First-principles data

At the DFT-HSE06 level, CuTmCaSe3 (space group Cmcm) (remark: 4f levels left out) shows a calculated band gap of 1.86 eV. At the DFT-HSE06 level, BaCuPO4F (space group P212121) shows a calculated band gap of 3.96 eV.